Computed values

We ran ωB97X-D3(BJ) on the gas-phase reaction Ru(EtCp)(dmpd) + SiH(NH2)3 → RuH(dmpd) + Si(NH2)3(cyclo[C(CH2CH3)CHCHCHCH]) (second reactant: a molecular model of a hydride on nitride; surface modeled: silicon nitride; dmpd: 2,4-dimethylpentadienyl) and found that its entropy change of the reaction at 298 K and 1 bar is 33.1 J/(mol K) and its ZPE contribution to the enthalpy of reaction is -9.4 kJ mol⁻¹.